OsAl intermetallic in Pm-3m, freestanding 1.95 nm thick membrane with (100) surface orientation, made, 13-layer slab, Al-terminated on both sides; PBEsol + non-self-consistent spin-orbit coupling on rescaled r²SCAN geometries; DOS at EF: 0.560 states/(eV atom)
Mo in Im-3m, random substitution of molybdenum by zirconium, 6.0 defects per 100 lattice sites; GGA-PBEsol; DOS at EF: 0.54 states/(eV atom)